Simulation summary

Task: estimate the r²SCAN result for a neutral Ag-on-Zn antisite in Ag9Zn2Al [P4/mmm] (24-atom cell).
Answer: avg. 1NN radial relaxation around the defect (+ outward, − inward) 0.022 angstrom and maximum host-atom displacement 0.037 angstrom